Q: What does r2SCAN give for Ga<sub>2</sub>Pt<sub>9</sub>Sc (space group P4/mmm, tetragonal)?
A: The minimum platinum–gallium bond distance d<sub>min</sub> is 2.75 Å, the NN Pt–Pt separation is 2.76 Å and the minimum scandium–platinum bond distance d<sub>min</sub> is 2.78 Å.